Computed values

Within r2SCAN meta-GGA, Ag$_{2}$AuIn [I4/mmm, tetragonal] is found to have a theoretical density of 11.92 g cm⁻³, a signed distance to the hull of all other phases (positive above) of 27 meV per atom, an E$_{coh}$ of 3.00 eV atom⁻¹ and a D(E$_{F}$) of 0.27 per eV per atom.
Within r²SCAN+rVV10, Rb2PuSe3 [C2/m] is found to have a volume per atom of 33.0 Å^3/atom.